Computed values

We ran ωB97M-V//ωB97X-D3(BJ) on the gas-phase dissociation MoEtCl4⁻ → MoCl4⁻ + C2H5 (remark: not checked against measurements) and found that its fragmentation energy at 0 K is 1.75 eV.
We ran rev-vdW-DF2 on the reaction Ru(PhEt)(chd)* → Ru(chd)* + PhEt* on Ru(0001) precovered with 1.3 PhEt per nm² (1.59 nm² cell, PhEt: ethylbenzene, chd: 1,3-cyclohexadiene) (remark: this method missed its lab check on clean surfaces' barriers; any barrier to entering the layer is left out; the saddle is mainly another motion than the bond's breaking) and found that its saddle-point energy with respect to the gaseous reactant is -0.20 eV.
We ran r²SCAN on a single Al vacancy on Al₃Hf(001) (D0_22 phase, Al termination) (top atoms rearranged into the most stable geometry found in the bulk-terminated surface cell) (remark: not checked against measurements) and found that its HTST prefactor is 7.4 THz and its TS imaginary frequency (magnitude) is 1.7 THz.
We ran rev-vdW-DF2//r2SCAN+rVV10 on the reaction O-H* + HfCl4 → O-HfCl3* + HCl at a full inhibitor layer of (dimethylamino)trimethylsilane (bound by SiMe3(NMe2) + H* → SiC3H9* + C2H7N; 2.0 per nm²) on β-Si₃N₄(0001) with 6.0 × 10¹⁴ cm⁻² OH and 6.0 × 10¹⁴ cm⁻² NH (surface cell area 1.50 nm²) (remark: not checked against measurements; from a constrained structure, not a true saddle; the slab has a lower form) and found that its TS energy relative to separated reactants is 1.09 eV, its activation barrier from the adsorbed state is 1.34 eV and its ΔETS, inhibited minus uninhibited surface, each at its best site is 0.79 eV.
We ran r²SCAN on TiSi₂ (Strukturbericht C54), (131) twin boundary, S on Ti site (solute coverage of one atom per 0.73 nm², a < b < c setting) (remark: not checked against measurements) and found that its Rice-Wang strengthening energy per solute atom (positive = strengthening, negative = embrittling), solute in its most stable site on either fracture surface is -3.60 eV, its work of separation with solute minus that without, per area (solute at the most stable site of either fracture surface) is -0.79 J m⁻² and its segregation energy at the free surface for the solute in its preferred site on either fracture surface, zero at a substitutional site in bulk TiSi₂ (negative = segregates) is -4.39 eV.
We ran LAK on V₂C (Pbcn) (after r2SCAN structural relaxation, unit cell with a < c < b) and found that its Sharvin conductance per unit area through the (111) plane is 0.376 ×10¹⁵ S/m².
We ran HSE06 (relaxed in HSE06) on O_i in a-In-Zn-O (In:Zn = 5:1) (where at net charge 0 the defect is a peroxide dumbbell, its two O ends bound to In at 2.19/2.20/2.64 Å and 2.13/2.29 Å respectively) (remark: a learned potential made the glass; not checked against measurements, and a related check on crystals missed; one site in one model; includes a lasting rearrangement of the glass) and found that its charge-state transition level (-/0) under the CBM is -0.04 eV, its charge-state transition level (2-/0) referenced to the VBM is 1.72 eV and its acceptor ionization energy (-/0) is 2.04 eV.
When oxygen atoms inserted at random interstitial positions in CoSi₂ (Fm3̄m) (c = 12.1/100 per lattice site) is calculated with PBEsol, the density of states at the Fermi level is 0.27 states/(eV atom).